Simulation summary

Crystal & Symmetry & Case & Method & Remark & Frequency of the lowest Γ-point optical mode (negative values denote imaginary frequencies) [cm^-1] \\
\hline
FeSi-type manganese monosilicide & - & +2.25% biaxial strain in the (001) plane & HSE06 hybrid DFT & doubtful & 125.7 \\
VZnAgO₄ & I4̄, tetragonal & -0.8% biaxial strain in the (100) plane & HSE06 hybrid DFT & - & 62.24 \\